Computed values

We ran PBE0-D3(BJ)//ωB97X-D3(BJ) on gaseous IrO(acac) (acac: acetylacetonate) (remark: the singlet is spin-contaminated, so the true gap may be twice this; strong spin-orbit coupling is left out) and found that its energy of the singlet state with respect to the triplet state is 6.2 kJ/mol.
When gaseous SiH2(OH) (name: dihydrido(hydroxo)silicon) is calculated with binary-encounter-Bethe (BEB) theory on Hartree-Fock orbitals with an ωB97M-V threshold (remark: not checked against measurements), the k_ion (Maxwellian electrons, kBT = 2 eV) is 2.9e-16 m³/s, the k_ion (Maxwellian electrons, kBT = 3 eV) is 1.7e-15 m³/s, the k_ion (Maxwellian electrons, kBT = 5 eV) is 9.2e-15 m³/s and the k_ion (Maxwellian electrons, kBT = 10 eV) is 4.2e-14 m³/s.
We ran ωB97M(2)//PBE0-D3(BJ) on the gas-phase reaction HfCl3(StBu) → HfCl3(SH) + Me2C=CH2 (remark: not checked against measurements) and found that its reaction enthalpy change, ΔH_rxn (298 K) is 82.9 kJ/mol.
When OH-bearing a-Al2O3 + 3.6 HF(ads)/nm² in a rearranged geometry (1.11 nm² cell) is calculated with HSE06//r2SCAN+rVV10 (remark: a rebuilt layer, which a real surface needn't reach; one patch of a glass that a learned potential made), the E_HOMO of the slab's top half (vs. vacuum level) is -7.24 eV and the lowest unoccupied eigenvalue of the upper half of the slab, aligned to the vacuum level is -1.49 eV.
When the initial uptake of HfCl4 after the inhibitor thiophene (100 Pa; a layer with a one-molecule gap in each cell wherever it stays) on bare Ru(0001) versus amorphous HfO2 with 6.7 OH per nm² (precursor at 10 Pa) is calculated with transition-state theory on optB88-vdW//r2SCAN+rVV10 (no better than guessing on published processes) (remark: r2SCAN+rVV10 missed its lab check on sticking probabilities; first steps on ideal surfaces, not a film's selectivity; one patch of a glass that a learned potential made; the limits are for a further step that takes 1 s or no time; this approach missed its lab check on selectivity; uptake on HfO2 may be too high; uptake on Ru(0001) may be too high), the lower limit of log10 r_uptake(Ru(0001)) − log10 r_uptake(HfO2) at 350 °C is -1.8 and the maximum log10 ratio of uptake rates, Ru(0001) over HfO2, at 350 °C (upper bound) is 0.0.
We ran PBEsol on (Zn, V)-codoped w-AlN with Zn on 8.33% and V on 4.17% of cation sites (stress-free, one quasi-random Al42Zn4V2N48 cell, single domain) (remark: the same calculation in r2SCAN+rVV10 missed its lab check) and found that its piezo coefficient d33 is 6.2 pm/V, its piezo coefficient d31 is -2.6 pm/V, its piezo coefficient d15 is -3.1 pm/V and its effective piezoelectric coefficient d33,f of a clamped film along c is 4.52 pm/V.
When diffusion of the Pd_Cu-V_Cu complex in fcc Cu (path: the lowest for long-range travel) is calculated with r²SCAN (remark: a rival form or path lies close; the same calculation in PBEsol missed its lab check), the migration volume ΔVm = ∂Em/∂P is 1.0 Å3, the minimum ∂Em/∂ε_biax over orientations, (111) plane, tensile strain positive is -36 meV/%, the maximum ∂Em/∂ε_biax over orientations, (111) plane, tensile strain positive is 9 meV/%, the lowest (signed) strain coefficient of the migration energy among orientations, under uniaxial tension along [100] is -64 meV/% and the upper limit over orientations of the slope of hopping barrier versus tensile strain, uniaxial loading along [100] is 29 meV/%.
When gaseous BCl2(NEtMe) (name: dichloro(ethylmethylamino)borane) is calculated with ωB97X-D3(BJ), the Hirshfeld partial charge on boron is 0.16 e, the Hirshfeld charge per Cl atom is -0.10 e and the Hirshfeld charge on the NEtMe ligand is 0.04 e.
When polar orthorhombic (Pca21) ZrO2 with B on 12.5% of the cation sites and compensating vacancies on 3.12% of the O sites (stress-free, one quasi-random Zr28B4O62 cell) is calculated with r2SCAN+rVV10 (remark: the polar phase is strongly distorted), the effective coordination number of B is 3.0, the average length of bonds to B is 1.383 Å, the effective coordination number of Zr is 6.5, the average length of bonds to Zr is 2.136 Å, the effective coordination number of O is 2.8 and the average length of bonds to O is 1.984 Å.
When an F atom (in ClF; bonded to Cl; accepting an H bond from O) of reacted ClF3 (split into ClF2O (with O from the slab, on In) and F (on In)) on amorphous InGaZnO4 with 6.9 OH per nm² (coverage 0.86 per nm²) is calculated with HSE06 ΔSCF on r2SCAN+rVV10 geometries (remark: its lab check passed, but had no case like this; one small patch, and a learned potential made the glass; the surface is metastable, as it has a lower form; other products may be lower; less sure, as electrons probably drifted into a level that the hole pulls down), the F 1s core-level binding energy (CLBE, from the surface's pre-adsorption vacuum level, aligned to one measured peak) is 689.33 eV.
We ran transition-state theory on HSE06-D3(BJ)//r2SCAN+rVV10 on the reaction O-H* + MoCp2H2 → O-MoH(C5H5)2* + H2 (MoCp2H2 = bis(cyclopentadienyl)dihydridomolybdenum) at a full inhibitor layer of bis(dimethylamino)dimethylsilane (bound by SiMe2(NMe2)2 + H* → SiC4H12N* + C2H7N; 2.1 per nm²), less one molecule per cell, on amorphous SiO2 surface with an OH density of 4.1 nm⁻² (1.45 nm² cell, gas at 10 Pa) (remark: not checked against measurements; one patch of a glass that a learned potential made; the reference layer relaxed to a lower form; the slab has a lower form; with estimated vibrations) and found that its Ea,des of the gaseous product at 250 °C (Arrhenius) is 0.00 eV and its decadic logarithm of the rate constant for release of the gaseous product from the surface in s⁻¹ at 250 °C is 12.3.
When MoF6 adsorbed on Co(0001) precovered with 1 ML H in fcc hollows (coverage 1.19 per nm², intact) is calculated with vdW-DF2 (remark: not checked against measurements), the adsorption energy E_ads (negative = exothermic) is -0.66 eV.
When a vanadium-on-Hf substitution in monoclinic HfO2 (space group P2_1/c, No. 14) is calculated with DD-RSH-CAM (remark: less sure for a partly filled d or f shell; this method missed its lab check), the (+/0) thermodynamic transition level above the valence band edge is 1.76 eV, the (+/0) thermodynamic transition level below the conduction band edge is 5.02 eV, the (0/-) thermodynamic transition level above the valence band edge is 2.56 eV, the (0/-) thermodynamic transition level below the conduction band edge is 4.22 eV, the (-/2-) thermodynamic transition level above the valence band edge is 5.26 eV and the (-/2-) thermodynamic transition level below the conduction band edge is 1.52 eV.
When one impact of a neutral 25 eV He atom on bare W(100) surface (incident along the normal, on a line that passes 1.46 Å from W at the top and 1.59 Å from W at the top, slab at 0 K, depths below the host's highest atom, negative above it) is calculated with r2SCAN molecular dynamics (remark: one trajectory, not a mean), the Ek(slab) after 12.5 fs is 0.15 eV, the Ek(slab) after 15.7 fs is 0.94 eV, the Ek(slab) after 34.3 fs is 2.45 eV, the Ek(slab) after 44.2 fs is 3.02 eV, the Ek(slab) after 52.7 fs is 3.75 eV and the Ek(slab) after 78.7 fs is 4.86 eV.
When the reaction GeH4(g) → GeH3* + H* (dissociative adsorption) at the two atoms of one dimer (bare Si and bare Si) on adsorbate-free Si(001)-2×1 with one Ga atom on the nearest crystallographically similar top site not bonded to the site (2.36 nm² cell) is calculated with rev-vdW-DF2//r2SCAN+rVV10 (remark: not checked against measurements), the E_ads of the unreacted molecule (negative = bound) is -0.40 eV and the product energy referenced to the separated reactants is -2.18 eV.
We ran scalar-relativistic r2SCAN on the isolated neutral O–Mo diatomic system (lowest electronic state found, the interaction energy over the bare nuclei's repulsion) (remark: not checked against measurements) and found that its screening function at an interatomic distance of 1 Å is 0.00714, its screening function at an interatomic distance of 1.1 Å is 0.00396, its screening function at an interatomic distance of 1.2 Å is 0.00178, its screening function at an interatomic distance of 1.3 Å is 0.000299, its screening function at an interatomic distance of 1.4 Å is -0.000679 and its screening function at an interatomic distance of 1.5 Å is -0.00129.